* americium trichloride [P63/m], (0001) facet, 6.2-Å-thick slab: PBEsol+U (remark: doubtful) electronic density of states near the Fermi level (within about 0.2 eV) 0.466 states/eV per atom, spin polarization near the Fermi level 99.97 %
* Ag2CdP2S6 [C2/c], freestanding sheet, 2L: HLE17 EA 5.01 eV
* In3GaTe2Se2 [Pm], sheet, 1 layer: r2SCAN+D3(BJ) (remark: doubtful) EA 4.32 eV
* MnGaSi [I4/mmm]: DFT (PBEsol) cell volume per atom 13.2 Å^3/atom
* LiTl2TiCl6, (10-10) film, about 12 Å thick (on the ordered crystal's own axes), with F for the outermost Cl: r2SCAN meta-GGA net magnetization 0.10 μB/atom
* YPd5Al2 [Fmmm], tin atom occupying an aluminum lattice site (Sn_Al), 1/8 substitution: PET-OMat-S (machine-learned potential) substitution energy E_sub 1.48 eV
* La2Mn2CGe2 [C2/m], neutral Ge vacancy, 28-atom cell: r2SCAN+rVV10 electronic density of states near the Fermi level (within about 0.4 eV) 0.685 states/eV per atom, spin polarization near the Fermi level -7.88 %, total magnetic moment per cell 26.75 μB, highest spin magnetic moment among all atomic sites 3.295 μB
* cubic perovskite strontium metasilicate: BLYP+D3(BJ) computed largest eigenvalue gap in the neighborhood of the Fermi level 2.985 eV, computed HOMO-LUMO energy gap ΔEHL 2.985 eV
* Li4ZnN2 [R-3m], (11-20) facet, 9.0-Å-thick slab: mBEEF EA 2.48 eV
* Mn2FeTaO6 [R3], neutral Mn-on-Fe antisite, 40-atom cell, from the pure elements: MS-B86bl (remark: doubtful: it includes the strain energy of another functional's geometry) formation enthalpy -0.92 eV
* AgCrTiS4 [I212121]: HISS (remark: doubtful) computed largest eigenvalue gap in the neighborhood of the Fermi level 0.928 eV, computed HOMO-LUMO energy gap ΔEHL 0.928 eV, highest spin magnetic moment among all atomic sites 3.014 μB
* Y2IrRh [Fm-3m], silver atom occupying an iridium lattice site (Ag_Ir), 1/8 substitution: SevenNet-l3i5 (machine-learned potential) substitution energy E_sub 1.01 eV
* ordered MgS0.2Te0.8 [I-4m2], (100) facet, 6.7-Å-thick slab: mBEEF (remark: doubtful: the cells may differ in a second way, such as a distortion that only some of them made, so their differences needn't come from the stated change) ionisation energy 5.95 eV
* Ba3Au [R-3m], (11-20) facet, 9.2-Å-thick slab: r2SCAN meta-GGA electronic density of states near the Fermi level (within about 0.2 eV) 1.387 states/eV per atom
* Mg2Cr2O7 [C2/m], (110) surface, 9.9 Å film: r2SCAN meta-GGA average nearest-neighbor distance 1.732 Å, slab thickness d between the centres of the outermost atoms 9.322 Å, smallest interatomic separation 1.622 Å
* SrIrZn2 [P63/mmc], (10-10) facet, 7.4-Å-thick slab: MGGAC computed VBM–CBM gap 0.00 eV